First-principles data

## reaction Rh(acac)(CO)$_{2}$* → Rh(CH$_{3}$C(O)CHC(CH$_{2}$)O)(CO)$_{2}$* + H* on Rh(211) precovered with 11.2 B per nm², 1.78 nm² cell, acac: acetylacetonate
harmonic transition-state theory on rev-vdW-DF2 results
remark: this method missed its lab check on clean surfaces' barriers; the surface itself rearranges; may be too fast, as any rise to the separated fragments isn't counted
log10(k$_{1}$/s⁻¹), forward step, T = 200 °C: 8.3
log10(k$_{1}$/s⁻¹), forward step, T = 300 °C: 9.0
log10(k$_{1}$/s⁻¹), forward step, T = 400 °C: 9.5

## CHC(O)CC(CH)O* → CHC(O)CCO* + CH* on Ir(100)
harmonic transition-state theory on rev-vdW-DF2 results
remark: this method missed its lab check on barriers
log10(k$_{1}$/s⁻¹), forward step, T = 200 °C: 5.0
log10(k$_{1}$/s⁻¹), forward step, T = 300 °C: 6.5
log10(k$_{1}$/s⁻¹), forward step, T = 400 °C: 7.6
log10(k$_{rev}$/s⁻¹) at 300 °C, per site at unit coverages: 3.9

## loss of one H atom from adsorbed CH$_{3}$CH$_{2}$OH to the Ru(0001) surface, leaving CH$_{3}$CHOH* and H*, at a CO precoverage of 9.8 per nm², 1.02 nm² cell
harmonic transition-state theory on RPBE//rev-vdW-DF2 results
remark: the barrier may be too high, as the path starts above the reactants' lowest state; the reactant is unbound in this method, so this means little
log10(k$_{1}$/s⁻¹), forward step, T = 200 °C: -4.5
log10(k$_{1}$/s⁻¹), forward step, T = 300 °C: -1.5
log10(k$_{1}$/s⁻¹), forward step, T = 400 °C: 0.6